Task: estimate the LAK result for a neutral He interstitial defect (He_i) in α-cristobalite SiO2 (P41212) (Si-rich environment, 24 atoms per supercell) (remark: doubtful: it includes the strain energy of another functional's geometry).
Answer: formation energy E_f 0.19 eV